Computed values

In2O3 in the amorphous state, reaction In-O + H2O → In-OH + H-O of one molecule with one In-O bond, at one 2.07 Å bond picked for a low transition state and for a low product, with the attacked In bonded to 5 O, and the leaving O to 3 In at angles of 90° and 143° to the bond, with the molecule beside it, before it reacts / r2SCAN+rVV10 (remark: a learned potential made the glass; other bonds change too) / distance from the attacked In to the leaving O 2.22 Å / distance from the attacked In to the molecule's O 3.06 Å / distance from the molecule's O to the transferred H 1.07 Å / distance from the leaving O to the transferred H 1.34 Å